First-principles data

According to PBEsol, Ag substituting for In in PtInGa (F-43m) (1 in 8) has an a-axis lattice constant of 6.154 Å, an average bond length at the dopant site (4 nearest neighbors) of 2.692 Å and a volume change per atom of -0.612 %.